{"formula": "TcBa2H7", "sg": "Cm", "case": "+4.5% shear deformation between [001] and [010]", "xc": "DFT-PBEsol", "remark": "doubtful: the cell may not be fully relaxed", "shortest H–neighbor distance in the first coordination shell [Å]": 1.665, "longest H–neighbour distance in the first coordination sphere [Å]": 1.968}
{"formula": "KHS", "sg": "P21/m", "xc": "DFT-r2SCAN", "shortest H–neighbor distance in the first coordination shell [Å]": 1.345, "longest H–neighbour distance in the first coordination sphere [Å]": 1.345}
{"formula": "Bi3GaAl2Rb3H3", "sg": "R3", "case": "+2% [1-100] uniaxial strain", "xc": "DFT-HSE06", "remark": "doubtful: two programs disagree under PBEsol", "shortest H–neighbor distance in the first coordination shell [Å]": 1.642, "longest H–neighbour distance in the first coordination sphere [Å]": 1.653}